DFT results

Calculations on LaCrGe2 (space group Cmcm) with PBEsol yield an a of 4.432 Å, a b-axis length of 17.00 Å, a lattice parameter c of 4.401 Å, a ρ of 6.734 g/cm^3, a mean NN distance of 2.662 Å and a minimum distance from Cr to its nearest neighbors of 2.448 Å.
Calculations on Pb2SnHgTe4 (space group #123) (+1.5% isotropic strain within the (110) plane) with PBEsol yield an a of 4.464 Å, a lattice parameter c of 12.90 Å, a ρ of 8.039 g/cm^3, a mean NN distance of 3.128 Å, a minimum distance from Hg to its nearest neighbors of 3.127 Å and a d_max from Hg to its first coordination shell of 3.285 Å.
Calculations on SnSb2Te4 (space group #166) with rev-vdW-DF2 yield an a of 4.366 Å, a lattice parameter c of 41.51 Å, a ρ of 6.344 g/cm^3 and a mean NN distance of 3.084 Å. Measurements on it find a = 4.298, c = 41.57 Å (trigonal) and a density of 6.493 g/cm³ (trigonal, calculated from lattice parameters).
With PBEsol, we obtain for a sheet of HfSnS4 an a of 3.612 Å, a b-axis length of 6.342 Å, a mean NN distance of 2.540 Å, a vertical distance between the top and bottom atoms of 2.925 Å, a minimum distance from S to its nearest neighbors of 2.533 Å and a d_max from S to its first coordination shell of 2.612 Å.